DFT results

monoclinic Pt4SSe6Te (Pm) by PET-MAD-S 1.6 (machine-learned potential) (remark: doubtful: it includes the strain energy of another functional's geometry) → energy of mixing from Pt2SSe3 and Pt2TeSe3 in the P2/m structure 6.082 meV/atom